Computed values

At the PBEsol on HSE06 geometries level, the Al–F complex (Al$_{\mathrm{Si}}$–F$_{\mathrm{i}}$) in α-quartz silicon dioxide in P3$_2$21 (charge +1, spin 1/2, about C1 symmetry, nucleus: O with 2 Si at 1.60 to 1.63 Å, 2.52 Å from the atom with the most spin) (remark: a lower, rearranged state exists; HSE06, which gave the structure, may spread the hole too far) shows an isotropic part of the ¹⁷O hyperfine tensor of -6.36 MHz, an anisotropic ¹⁷O hyperfine coupling constant b (A∥ = a + 2b) of -16.4 MHz, a ¹⁷O NQCC of -4.30 MHz and a site spin magnetisation (Voronoi-cell integration) of 0.101 electrons.